Computed values

PBEsol with a finer k-mesh on r2SCAN+rVV10 geometries predicts that a shorted capacitor of wurtzite AlN (0001) between Ti-ended TiN(111) electrodes (8 cation planes thick, rock-salt TiN strained to fit the film, abrupt single-domain model, with 1/3 N removed for each outermost cation at its top interface, polarized away from the top interface) (remark: not checked against measurements; includes any change in the interface's reconstruction) has an energy change from the stoichiometric interface (relative to N2 at 0 K, uncorrected) of 3.46 eV per N removed. PBEsol with a finer k-mesh on r2SCAN+rVV10 geometries predicts that a wurtzite-phase AlN(0001) layer between two platinum (111) contacts held at the same potential (8 cation planes thick, fcc Pt strained to fit the film, abrupt single-domain model, with 1/3 N removed for each outermost cation at its top interface, polarized toward the top interface) (remark: not checked against measurements; an electrode reconstructed; an electrode reconstructed in the reference capacitor; includes any change in the interface's reconstruction) has an energy change from the stoichiometric interface (relative to N2 at 0 K, uncorrected) of 2.92 eV per N removed.